Q: What does a photovoltaic cell's simulation (drift-diffusion, with HSE06's gap and AMSET on r2SCAN's bands) give for hexagonal Cs3NbCl8 (P63mc)?
A: The photovoltaic efficiency η under lamplight is 10.2 %, the J–V curve fill factor under lamp irradiation is 70 %, the short-circuit current per unit incident power under lamp illumination is 187 mA/W and the open-circuit voltage under lamp illumination is 0.78 V.

Task: estimate the a photovoltaic cell's simulation (drift-diffusion, with HSE06's gap and AMSET on r2SCAN's bands) result for orthorhombic Cd2ZnSe2S (Cmc21).
Answer: photovoltaic efficiency η under lamplight 22.2 %, J–V curve fill factor under lamp irradiation 80 %, short-circuit current per unit incident power under lamp illumination 279 mA/W and open-circuit voltage under lamp illumination 1.00 V